Simulation summary

- the gas-phase reaction Rh(C2H4)2Cp → Rh(C2H4)Cp + C2H4: a collision-limit estimate on PBE0-D3(BJ) with Lindemann falloff (remark: not checked against measurements) upper-limit log10 k (k in s⁻¹) at 300 °C with 100 Pa of N2 as bath gas 2.6
- gas-phase reaction SiCl3N(C(CH3)(NCH(CH3)2))(CH(CH3)2) → SiCl3N(C(CH3)(NCHCH3))(CH(CH3)2) + CH3: a collision-limit estimate on CCSD(T)//PBE0-D3(BJ) with Lindemann falloff (remark: not checked against measurements) upper-limit log10 k (k in s⁻¹) at 300 °C with 100 Pa of N2 as bath gas -9.7
- gas-phase reaction BH2OCH(CH2N(CH3)2)(CH3) → BH2OCHCH2N(CH3)2 + CH3: a collision-limit estimate on PBE0-D3(BJ) with Lindemann falloff (remark: not checked against measurements) upper-limit log10 k (k in s⁻¹) at 300 °C with 100 Pa of N2 as bath gas -11.0
- gas-phase reaction IrCp(CO)2 → IrCp(CO) + CO: a collision-limit estimate on ωB97M(2)//PBE0-D3(BJ) with Lindemann falloff (remark: not checked against measurements; a ground state's spin is unsure; the products need a change of spin) upper-limit log10 k (k in s⁻¹) at 300 °C with 100 Pa of N2 as bath gas -8.3
- the gas-phase reaction Ni(CH2CHCH2)Cp → NiHCp + CH2CCH2: transition-state theory on ωB97M(2)//PBE0-D3(BJ) with Lindemann falloff (remark: the same calculation in ωB97M-V missed its lab check on main-group rates; the saddle lies below the separated products; far from the other functionals; a bond opens before this saddle, over an unknown barrier; the products need a change of spin) upper-limit log10 k (k in s⁻¹) at 300 °C with 100 Pa of N2 as bath gas -15.6
- the gas-phase reaction SiHBr3 → SiBr3 + H: a collision-limit estimate on ωB97M(2)//PBE0-D3(BJ) with Lindemann falloff (remark: not checked against measurements) upper-limit log10 k (k in s⁻¹) at 300 °C with 100 Pa of N2 as bath gas -18.1
- gas-phase reaction Si(CH3)3(N(C(CH3)(NCH3))(CH3)) → Si(CH3)3(N(C(CH3)(N))(CH3)) + CH3: a collision-limit estimate on CCSD(T)//PBE0-D3(BJ) with Lindemann falloff (remark: not checked against measurements) upper-limit log10 k (k in s⁻¹) at 300 °C with 100 Pa of N2 as bath gas -10.0
- gas-phase reaction RuCl4 → RuCl3 + Cl: a collision-limit estimate on CCSD(T)//PBE0-D3(BJ) with Lindemann falloff (remark: not checked against measurements; a ground state's spin is unsure; the program warned about an electronic state; the products need a change of spin) upper-limit log10 k (k in s⁻¹) at 300 °C with 100 Pa of N2 as bath gas -7.3
- gas-phase reaction SiFI3 → SiFI2 + I: a collision-limit estimate on CCSD(T)//PBE0-D3(BJ) with Lindemann falloff (remark: not checked against measurements) upper-limit log10 k (k in s⁻¹) at 300 °C with 100 Pa of N2 as bath gas -10.9
- gas-phase reaction cyclo[CH(SiH3)CHCHCHCH] → Cp + SiH3: a collision-limit estimate on r²SCAN-D4//PBE0-D3(BJ) with Lindemann falloff (remark: not checked against measurements) upper-limit log10 k (k in s⁻¹) at 300 °C with 100 Pa of N2 as bath gas -5.8
- gas-phase reaction Zr(CH3O)(MeCp)2(CH3) → Zr(MeCp)2(CH3) + CH3O: a collision-limit estimate on r²SCAN-D4//PBE0-D3(BJ) with Lindemann falloff (remark: not checked against measurements) upper-limit log10 k (k in s⁻¹) at 300 °C with 100 Pa of N2 as bath gas -17.5
- gas-phase reaction cyclo[CH2CH2CH2CHCH] → cyclo[CH2CH2CHCHCH] + H: a collision-limit estimate on r²SCAN-D4//PBE0-D3(BJ) with Lindemann falloff (remark: not checked against measurements) upper-limit log10 k (k in s⁻¹) at 300 °C with 100 Pa of N2 as bath gas -12.5